According to r²SCAN, aluminum selenide (Cc) (-2% biaxial strain in the (001) plane) has a ΔE vs. the undeformed cell of 4.755 meV per atom and a mean in-plane stress σ$_∥$ (positive = tensile) of -1.605 GPa.
At the vdW-DF2 level, RuAl2 (I4/mmm) (-2.25% uniaxial strain along [110]) shows a ΔE vs. the undeformed cell of 5.864 meV per atom and a uniaxial stress (+ tensile, − compressive) of -5.623 GPa.
According to GGA-PBEsol, Tl$_2$BaSn$_2$Te$_4$ (C2/m) (-1.5% uniaxial strain along [010]) has a ΔE vs. the undeformed cell of 0.960 meV per atom and a uniaxial stress (+ tensile, − compressive) of -0.602 GPa.
According to PET-OMat-S (machine-learned potential), ilmenite-type ZnTiO3 (R-3) (+2.4% biaxial strain in the (0001) plane, other dimensions held) has a ΔE vs. the undeformed cell of 16.58 meV per atom and a mean in-plane stress σ$_∥$ (positive = tensile) of 9.837 GPa.
At the GGA-PBEsol level, ordered PbSnSeS$_{0.5}$Te$_{0.5}$ (Cm) (+1% biaxial strain in the (001) plane) shows a ΔE vs. the undeformed cell of 1.543 meV per atom and a mean in-plane stress σ$_∥$ (positive = tensile) of 0.881 GPa.
According to PET-OMat-S+D3(BJ) (machine-learned potential), HfZrSnSe$_6$ (P312) (-0.5% biaxial strain in the (0001) plane) has a ΔE vs. the undeformed cell of 0.473 meV per atom and a mean in-plane stress σ$_∥$ (positive = tensile) of -0.616 GPa.
At the r²SCAN level, monoclinic zirconium molybdate (C2/c) (+1% uniaxial strain along [100]) shows a ΔE vs. the undeformed cell of 0.374 meV per atom and a uniaxial stress (+ tensile, − compressive) of 0.933 GPa.
According to PET-OMat-S+D3(BJ) (machine-learned potential), orthorhombic bismuth sulfide (+2.4% shear strain between [010] and [100]) has a ΔE vs. the undeformed cell of 0.951 meV per atom and a stress in shear of 0.452 GPa.
At the PET-OMat-S (machine-learned potential) level, Mg$_2$CdZn$_3$Te$_6$ (P3m1) (+1.6% biaxial strain in the (0001) plane) shows a ΔE vs. the undeformed cell of 3.672 meV per atom and a mean in-plane stress σ$_∥$ (positive = tensile) of 1.122 GPa.
At the PET-OMAD-S (machine-learned potential) level, CsH2I (Pmmn) (+0.8% biaxial strain in the (001) plane) shows a ΔE vs. the undeformed cell of 0.218 meV per atom and a mean in-plane stress σ$_∥$ (positive = tensile) of 0.145 GPa.
According to r2SCAN+D3(BJ), Hf2SnSSe5 (Cm) (+3% uniaxial strain along [010]) has a ΔE vs. the undeformed cell of 7.127 meV per atom and a uniaxial stress (+ tensile, − compressive) of 2.934 GPa.
According to GGA-PBEsol, CsKPbF6 (P3m1) (-1% biaxial strain in the (0001) plane) has a ΔE vs. the undeformed cell of 0.497 meV per atom and a mean in-plane stress σ$_∥$ (positive = tensile) of -0.436 GPa.